First-principles data

When a Zn atom (with a share of the trapped electrons; neighbours O at 1.92 and 1.95 Å; nearest metal In at 2.53 Å; 2.09 Å from the defect) at an O vacancy (charge 0; the missing O was bonded to 2 In and 1 Zn; nearest metals In at 1.8 Å, Zn at 2.1 Å, In at 2.5 Å, Ga at 3.1 Å and Ga at 3.6 Å) in a-InGaZnO4 at a low density of 5.24 g/cm³ is calculated with LAK on r2SCAN geometries (remark: such values missed their lab check; a learned potential made the glass), the ⁶⁷Zn quadrupole coupling C_Q (eQV_zz/h) is 47.7 MHz and the ηQ is 0.23.